DFT results

crystal & space group & functional & result \\
\hline
triclinic Sr4Bi11 & P-1 & r2SCAN+rVV10 & Drude plasma frequency 2.78 eV; √⟨v_F²⟩ 4.65 ×10⁵ m/s; bulk resistivity × electron mean free path 32.9 ×10⁻¹⁶ Ω m²; smallest intraband plasma frequency 2.07 eV; maximum plasma energy ħω_p 3.29 eV; electrical resistivity times electron mean free path (ρ·λ) for transport along the best axis 25.3 ×10⁻¹⁶ Ω m² \\
tetragonal Pd2AgZn2 & P4/mbm & r2SCAN & 4d-projected electron count per Pd site in the occupied bands 9.6; occupied Pd 4d band centre relative to E_F -3.06 eV; 4d-projected electron count per Ag site in the occupied bands 9.9; occupied Ag 4d band centre relative to E_F -4.61 eV; 3d-projected electron count per Zn site in the occupied bands 10; occupied Zn 3d band centre relative to E_F -7.38 eV \\
monoclinic Tl3NpPu2Te6 & C2/m & r2SCAN+rVV10 & E_form -1.04 eV/atom \\
YMnO4 & I41/amd & r2SCAN+U & V_zz at the O nucleus 8.01 ×10²¹ V/m²; O quadrupolar asymmetry parameter η_Q 0.12; absolute value of the nuclear quadrupole coupling constant of oxygen 4.96 MHz; highest O NQR frequency 1.48 MHz \\